Computed values

formula; symmetry; system; expt.; theory; remark; result
Cs2AgAuTe2; P-6m2; -; -; HSE06; -; theoretical smallest direct gap 0.235 eV
ZrNb2VN4; Imm2; -; -; optPBE-vdW; -; near-Fermi-level density of states (DOS, window half-width ≈ 0.2 eV) 0.434 states/eV per atom
MgSc2Au; P4/mmm; neutral Sc vacancy (V_Sc), 32-atom host supercell; -; r²SCAN; -; near-Fermi-level density of states (DOS, window half-width ≈ 0.4 eV) 0.639 states/eV per atom
ordered MoS1.25Te0.75; Pm; neutral S self-interstitial (S_i), 24-atom host supercell; -; HSE06+D3(BJ); -; "theoretical maximum gap around the Fermi energy 0.739 eV; theoretical E_LUMO − E_HOMO 0.739 eV"
TiMnFe4; F-43m; Sc on the Ti site (Sc_Ti), substitution level 1/4; -; PBEsol+DMFT; -; "largest paramagnetic-state d-shell local moment at long times 3.569 Bohr magnetons; maximum short-time (τ = 0) d-shell moment 3.725 Bohr magnetons"
Pt2Cu3Al4; P2/m; -; -; HSE06; -; near-Fermi-level density of states (DOS, window half-width ≈ 0.4 eV) 0.283 states/eV per atom
Zr5Fe4Co; P4/mmm; (110) face, film 4.4 angstroms in thickness; -; PBEsol; -; work function Φ 3.8 eV
ordered Mg0.2Zn0.8S0.8Se0.2; Imm2; (100) face, film 3.9 angstroms in thickness; -; HSE06; -; EA 2.9 eV
BaZnSe2; P42/m; -; -; r2SCAN+SOC; -; theoretical smallest direct gap 2.366 eV
rock-salt MnN; -; Bi on the Mn site (Bi_Mn), substitution level 1/16; -; PBEsol; "not the ground state; doubtful"; energy of substitution 5.7 eV
Se; Pm-3m; Br on a lattice site (Br_Se), substitution level 1/32; -; PET-MAD-S 1.6 (machine-learned potential); -; energy of substitution 0.0 eV
BaNiF6; R-3m; (11-20) face, film 3.7 angstroms in thickness; -; r2SCAN+rVV10; -; EA 6.6 eV
Y3SbO6; R-3; -; -; optB86b-vdW; -; theoretical band gap 2.2 eV
Sc4FeAl3; P4/mmm; (110) face, film 6.8 angstroms in thickness; -; HSE06; -; near-Fermi-level density of states (DOS, window half-width ≈ 0.2 eV) 0.566 states/eV per atom
Ta2Se; P4/nmm; Fe on the Ta site (Fe_Ta) (14-fold site), substitution level 1/16; -; HSE06+D3(BJ); -; "near-Fermi-level density of states (DOS, window half-width ≈ 0.4 eV) 0.391 states/eV per atom; spin polarization near the Fermi level 5.80 %; net magnetic moment of the simulation cell (spin only) 4.058 Bohr magnetons; largest local spin magnetic moment μ_spin 3.214 Bohr magnetons"
RbSbS2; P-1; Pb on the Sb site (Pb_Sb) (site 2 of 2), x_Pb = 12.5%; -; r²SCAN; -; "net magnetic moment of the simulation cell (spin only) 1 Bohr magnetons; largest local spin magnetic moment μ_spin 0.213 Bohr magnetons"
V4AuSiC2; P-6m2; neutral Si-on-Au antisite defect (Si_Au), 32-atom host supercell; -; r²SCAN; -; near-Fermi-level density of states (DOS, window half-width ≈ 0.4 eV) 0.696 states/eV per atom
ordered W0.5Mo0.5S0.5Te1.5; P3m1; neutral W vacancy (V_W) (next to 3 S and 3 Te), 48-atom supercell, referenced to the pure elements; -; r²SCAN; doubtful: it includes the strain energy of another functional's geometry; formation energy E_f 3.0 eV
TiAl2; I41/amd; Mn on the Al site (Mn_Al) (next to 6 Al and 6 Ti), x_Mn = 12.5%; -; MN15-L; -; "near-Fermi-level density of states (DOS, window half-width ≈ 0.4 eV) 0.489 states/eV per atom; spin polarization near the Fermi level -10.75 %; net magnetic moment of the simulation cell (spin only) 2.885 Bohr magnetons; largest local spin magnetic moment μ_spin 3.897 Bohr magnetons"
Ta3Ru; Fm-3m; Fe on the Ru site (Fe_Ru), substitution level 1/8; -; PBEsol; -; near-Fermi-level density of states (DOS, window half-width ≈ 0.4 eV) 0.661 states/eV per atom
CaTi2O4; Cmcm; Li on the Ti site (Li_Ti), substitution level 1/12; -; PBEsol; -; near-Fermi-level density of states (DOS, window half-width ≈ 0.4 eV) 0.370 states/eV per atom
Zr3Pt2PdAlIn2; Amm2; -; -; PBEsol; -; "near-Fermi-level density of states (DOS, window half-width ≈ 0.4 eV) 0.427 states/eV per atom; G_VRH 66.54 GPa; Young's modulus (Voigt–Reuss–Hill average) 174.0 GPa; max. Γ phonon freq. (computed cell) 317.9 cm⁻¹; Poisson's ratio (Hill) 0.308; longitudinal acoustic velocity (polycrystalline average) 4.835 km/s"
HfS3; P21/m; Ni substituting for S (site 3 of 3), 8.33% Ni; undoped HfS3 (ZrSe3 type, P21/m): optical gap = 2.8 eV (optical absorption); HISS+SOC; -; "theoretical maximum gap around the Fermi energy 1.861 eV; theoretical E_LUMO − E_HOMO 1.861 eV"
Sr3Ta2TiO9; P-3m1; neutral Sr vacancy (V_Sr) (site 1 of 2), 45-atom supercell, referenced to the pure elements; -; HSE06; doubtful: it includes the strain energy of another functional's geometry; formation energy E_f 1.1 eV
Zr2O; Pnnm; (110) face, film 11.4 angstroms in thickness; -; MACE-MPA-0 (machine-learned potential); doubtful; surface energy σ 1.8 J m⁻²
Ca2SiS4; Fddd; (001) surface, 11.2 Å film; -; HSE06; -; EA 2.9 eV
filled β-Mn-type Mo3Pd2N; -; (001) face, film 10.2 angstroms in thickness; -; r2SCAN+SOC; -; work function Φ 4.3 eV
TaNi5; Cmmm; Sc substituting for Ta, 1 in 6; -; HSE06; -; near-Fermi-level density of states (DOS, window half-width ≈ 0.4 eV) 0.492 states/eV per atom
ZnN6; C2; C on the N site (C_N) (site 6 of 8), x_C = 8.33%; -; TASK; -; "net magnetic moment of the simulation cell (spin only) 1 Bohr magnetons; largest local spin magnetic moment μ_spin 0.513 Bohr magnetons"
SrAsP2; P-1; -; -; r2SCAN+D3(BJ); -; theoretical band gap 0.8 eV
FeTi2Si2; C2/m; Sb on the Si site (Sb_Si) (next to 3 Fe, 1 Si and 5 Ti), substitution level 1/12; -; LDA; doubtful: the average over energy may be far from the value at the Fermi level itself, and can even change the other way; near-Fermi-level density of states (DOS, window half-width ≈ 0.4 eV) 0.697 states/eV per atom
HfTiSe3Te; P21/m; Sb substituting for Ti, 1 in 4; -; r2SCAN+D3(BJ); -; energy of substitution 3.0 eV